DFT results

compound	space group	case	functional	remark	surface energy γ [J/m²]
AlB2-type YB2	P6/mmm	(10-11) surface, 20.5 Å film	DFT (PBEsol)	-	1.91
Nb<sub>2</sub>Ti<sub>5</sub>	C2/c, monoclinic	(001) surface plane, 13.4 Å film	HSE06 hybrid DFT	doubtful: it includes the strain energy of another functional's geometry	2.30
Cd<sub>3</sub>HgSeTe<sub>3</sub>	Cm, monoclinic	(010) surface plane, 11.3 Å film	r²SCAN+rVV10	-	0.34
MoNbW<sub>4</sub>	C2/m, monoclinic	(100) surface plane, 7.8 Å film	SG4	doubtful: it includes the strain energy of another functional's geometry	3.89
Cu<sub>4</sub>Hf<sub>2</sub>Ni<sub>3</sub>	C2/m, monoclinic	(001) surface plane, 6.0 Å film	r²SCAN+rVV10	-	2.12
inverse trirutile O<sub>6</sub>V<sub>2</sub>W	-	(001) surface plane, 12.9 Å film	r2SCAN meta-GGA	doubtful: it includes the strain energy of another functional's geometry	1.52
Sc<sub>2</sub>SeTe	R-3m, rhombohedral	(11-20) surface plane, 13.8 Å film	r²SCAN+D3(BJ)	doubtful: it includes the strain energy of another functional's geometry	1.03
ZrNiSi	P63mc	(11-20) surface, 6.0 Å film	DFT-LDA	doubtful: it includes the strain energy of another functional's geometry	2.52
InRh<sub>3</sub>	Pmmn, orthorhombic	(100) surface plane, 4.5 Å film	r²SCAN+SOC	doubtful: it includes the strain energy of another functional's geometry	1.43
ZrTaO4	P21/c	(001) surface, 5.3 Å film	DFT (PBEsol)	-	1.20
CrW	P4/nmm, tetragonal	(001) surface plane, 18.0 Å film	DFT (PBEsol)	-	4.13
Sc3PtGa5	P-62m	(10-10) surface, 11.4 Å film	HSE06 hybrid DFT	doubtful: it includes the strain energy of another functional's geometry	1.63
Ag<sub>6</sub>Mg<sub>8</sub>Sn	R-3, rhombohedral	(0001) surface plane, 11.2 Å film	HSE06 hybrid DFT	doubtful: it includes the strain energy of another functional's geometry	0.77
ZrV2B2	I4/mmm	(100) surface, 8.5 Å film	PET-OMat-S (machine-learned potential)	-	2.89
AlGaInP<sub>3</sub>	Cc, monoclinic	(010) surface plane, 11.9 Å film	DFT-LDA	doubtful: it includes the strain energy of another functional's geometry	0.97
AlCo<sub>2</sub>Tb<sub>2</sub>	Immm, orthorhombic	(100) surface plane, 4.0 Å film	DFT (PBEsol)	-	1.42